purple gold (#225), Zr impurity, rich limits set by the pure elements or spontaneous vacancies, ignoring other compounds by optB86b-vdW on r2SCAN geometries (remark: the same calculation in r2SCAN missed its lab check) -> equilibrium activation energy for diffusion by the Al vacancy mechanism, relative to its most stable site (Au-rich limit) 1.76 eV, equilibrium activation energy Q for diffusion via Al vacancies in the Al-rich limit, measured from its lowest-energy site 2.42 eV
platinum dialuminide (#225), Pd impurity, rich limits set by the pure elements or spontaneous vacancies, ignoring other compounds by optB86b-vdW on r2SCAN geometries (remark: the same calculation in r2SCAN missed its lab check) -> equilibrium activation energy for diffusion by the Al vacancy mechanism, relative to its most stable site (Pt-rich limit) 1.86 eV, equilibrium activation energy Q for diffusion via Al vacancies in the Al-rich limit, measured from its lowest-energy site 6.01 eV